We ran r2SCAN meta-GGA on hexagonal ScNiPtGa (space group P6̄m2) and found that its CIE 1976 lightness is 76, its CIELAB a* is 3, its b* is 7 and its chroma (C*_ab) is 8. We ran r2SCAN meta-GGA on cubic Pt₂HfGa (space group Fm3̄m) and found that its CIE 1976 lightness is 72, its CIELAB a* is 9, its b* is 15 and its chroma (C*_ab) is 17.